Compound  Space group  Functional  Result
IrBe3  #59  DFT-PBEsol  ρ_calc 9.67 g cm⁻³; decomposition energy ΔEd (compound minus competing phases) 21 meV/atom; N(EF) 0.26 per eV per atom
V3Te2Se  #63  r²SCAN+rVV10  ρ_calc 6.38 g cm⁻³; decomposition energy ΔEd (compound minus competing phases) 28 meV/atom; cohesive energy per atom 4.50 eV/atom
Mg2TaO4  #71  DFT-r2SCAN  ρ_calc 6.12 g cm⁻³; decomposition energy ΔEd (compound minus competing phases) 266 meV/atom; cohesive energy per atom 5.98 eV/atom
Ca11Fe2O14  #164  r²SCAN+U  ρ_calc 3.55 g cm⁻³; decomposition energy ΔEd (compound minus competing phases) 24 meV/atom